Calculated properties

With r²SCAN, we obtain for Co2CsSe2 [I4/mmm, no. 139] a C11 of 85.6 GPa, a C12 of 20.5 GPa, a C13 of 21.2 GPa, a C33 of 62.5 GPa, a C44 of 25.6 GPa and a C66 of 25.7 GPa.

Calculations on Au2In5Sc4 [P2/m, no. 10] with r²SCAN yield a C46 of 2.3 GPa.